| formula | system | functional | remark | result |
|---|---|---|---|---|
| O(2×2)/Ru(0001) surface with hcp-site O at 1/4 ML coverage | surface O atom (bonded to 3 Ru, and to Al of the adsorbate; 0.1 Å above the adsorbate-free surface's top heavy atom) beside intact adsorbed AlH3(NMe3), adsorbate coverage of 0.99 per nm² | r2SCAN on r2SCAN+rVV10 geometries | at best metastable, as a reacted form is lower | Bader charge of O (ground state) -1.11 e; Bader charge of O (with the core hole, counting its charge) -0.79 e |
| Σ61 (954)[-111] symmetric tilt grain boundary in fcc Ir | - | r²SCAN | this method missed its lab check | grain boundary energy 1.529 J/m²; excess volume per area 0.29 Å |